First-principles data

Q: What does ωB97X-D3(BJ) give for the reactant complex of the gas-phase protolysis Pt(MeCp)(CH3)Cl2 + HCl → Pt(MeCp)Cl3 + CH4 (multiplicity = 1)?
A: The Pt–C distance (bond broken in the reaction) is 2.06 Å, the Pt–C Mayer BO (bond cleaved in the reaction) is 0.92, the H–Cl distance (bond broken in the reaction) is 1.31 Å, the H–Cl Mayer BO (bond cleaved in the reaction) is 0.88, the r_Pt–Cl (bond formed during the reaction) is 4.04 Å and the MBO of the Pt–Cl bond that forms in the reaction is 0.04.